{"compound": "amorphous gallium-zinc oxide (5:1 Ga:Zn)", "system": "O atom (bonded to 2 Ga and 1 Zn; 3.49 Å from the defect) at interstitial H (charge -1; as a hydroxyl; nearest metals Ga at 2.3 Å, Ga at 2.6 Å, Ga at 2.7 Å, Zn at 3.0 Å and Ga at 3.2 Å)", "method": "HSE06 on r2SCAN geometries", "remark": "such values missed their lab check; a learned potential made the glass; metals trap two of the electrons; includes a lasting rearrangement of the glass", "C_Q (e²qQ/h) of ¹⁷O [MHz]": 4.86}
{"compound": "H interstitial adjacent to the Ga-terminated GaAs(001)/HfO2 interface", "system": "0.1 Å into the GaAs from interface 2, the lower cation-terminated (001) face of GaAs against HfO2, bonded to 1 O at charge +1, bonded to 1 Ga + 1 Hf at charge -1", "method": "HSE06", "remark": "one site in one model", "integrated spin density in charge state -1 [μ_B]": 0.00, "d(H–Ga), shortest bond of the H atom, q = -1 [Å]": 1.617, "intrinsic atomic orbital (IAO) partial charge of H in charge state -1 [e]": -0.17}
{"compound": "dissociation of adsorbed Co(CH3NC(CH3)NCH2) into adsorbed Co and adsorbed CH3NC(CH3)NCH2 on Co/Si-terminated CoSi2(110)", "method": "RPBE//rev-vdW-DF2", "remark": "this method puts whole depositions too far uphill", "ΔE of reaction with adsorbates at infinite separation [eV]": -0.81}
{"compound": "gaseous TMCTS", "system": "name: 2,4,6,8-tetramethylcyclotetrasiloxane", "method": "binary-encounter-Bethe (BEB) theory on G0W0 levels//ωB97X-D3(BJ)", "remark": "not checked against measurements", "electron-impact TICS at 12 eV [Å²]": 0.373, "electron-impact TICS at 15 eV [Å²]": 2.93, "electron-impact TICS at 20 eV [Å²]": 10.1, "electron-impact TICS at 30 eV [Å²]": 20.6, "electron-impact TICS at 50 eV [Å²]": 29.3, "electron-impact TICS at 70 eV [Å²]": 31.3}
{"compound": "Ga7AlAs8", "space_group": "F-43m", "system": "interstitial W, an ordered alloy", "method": "HSE06", "remark": "a lower state may be missing; a further charge may be stable; this method missed its lab check", "highest stable charge state [e]": 2, "minimum stable charge state [e]": 0.00}
{"compound": "cubic ruthenium aluminide", "space_group": "Pm-3m", "system": "point defect Br_i, bromine in its most stable position, adjacent to 2 Al and 4 Ru, off-site displacement of host Al, uptake from HBr with H2 evolution", "method": "r²SCAN", "remark": "not checked against measurements; the small cell strains the interstitial, raising its energy", "dissolution energy neglecting zero-point vibrations [eV]": 7.47, "zero-point-corrected energy of solution ΔE_sol [eV]": 7.50}
{"compound": "amorphous gallium-zinc oxide (2:1 Ga:Zn)", "system": "Zn atom (bonded to 4 O; 4.00 Å from the defect) at interstitial H (charge +1; as a hydroxyl; nearest metals Zn at 2.4 Å, Ga at 2.4 Å, Ga at 2.5 Å, Zn at 2.6 Å and Ga at 2.7 Å)", "method": "r²SCAN", "remark": "not checked against measurements; a learned potential made the glass; without the cell's charged background, about 0.2 eV higher per unit of positive charge; with the core hole its sign may differ", "Zn 1s XPS binding energy shift (initial-state approximation) referenced to the mean of all Zn sites in the defect-free film [eV]": -0.24, "Zn 1s binding energy shift in the initial-state approximation, relative to the same atom without the defect [eV]": -0.04}
{"compound": "tetragonal zirconia", "space_group": "P4_2/nmc", "system": "point defect La_Zr, Δμi = 0 for all elements, relative to the elemental phases", "method": "HSE06", "remark": "a hybrid suits this metal reservoir poorly; not checked against measurements", "formation energy in the +1 charge state with the Fermi level at the valence band maximum [eV]": 1.49}
{"compound": "monoclinic hafnium oxide", "space_group": "P2_1/c", "system": "point defect Se_O, charge -1, spin 1/2, on the O site with 3 Hf at a mean 2.08 Å, about C1 symmetry, nucleus: Se with 4 Hf at 2.45 to 2.96 Å and 3 O at 2.66 to 2.78 Å, part of the defect, 2.47 Å from the atom with the most spin", "method": "PBEsol on HSE06 geometries", "remark": "the isotropic part lacks core polarization; in a test radical the isotropic part was over 25% off the all-electron value", "selenium-77 isotropic hfcc [MHz]": -14.4, "axial part b of the ⁷⁷Se hyperfine interaction (A∥ = a_iso + 2b) [MHz]": -1.40}
{"compound": "TaN", "space_group": "P-62m", "system": "Mn migration by the interstitial mechanism", "method": "r²SCAN", "Bader charge on Mn in the most stable configuration [e]": -0.40, "μ(Mn) in the lowest-energy state [μ_B]": 0, "relaxation volume in the lowest-energy state [Å^3]": 16.0, "closest Mn-N contact in the lowest-energy structure [Å]": 2.09, "closest Mn-Ta contact in the lowest-energy structure [Å]": 2.19}
{"compound": "the reaction RhCl(CO)2* → Rh(CO)2* + Cl* on Rh(211) precovered with 7.5 CO per nm²", "system": "1.07 nm² cell", "method": "rev-vdW-DF2", "remark": "this method missed its lab check on clean surfaces' barriers", "activation energy (Ea) relative to the adsorbed reactant state [eV]": 0.64}
{"compound": "amorphous gallium-zinc oxide (1:1 Ga:Zn)", "system": "O atom (bonded to 2 Ga and 1 Zn; 3.93 Å from the defect) at interstitial H (charge +1; as a hydroxyl; nearest metals Ga at 2.4 Å, Zn at 2.5 Å, Ga at 2.6 Å, Zn at 3.1 Å and Zn at 3.1 Å)", "method": "LAK on r2SCAN geometries", "remark": "such values missed their lab check; a learned potential made the glass; includes a lasting rearrangement of the glass", "C_Q (e²qQ/h) of ¹⁷O [MHz]": 4.89}